First-principles data

Crystal	Symmetry	Method	Energy above hull [meV/atom]	Cohesive energy [eV/atom]	Density [g/cm³]	Formation energy with spin-orbit coupling [eV/atom]
KZnSb	P6_3/mmc	r²SCAN+rVV10	0.0	2.30	4.12	-0.499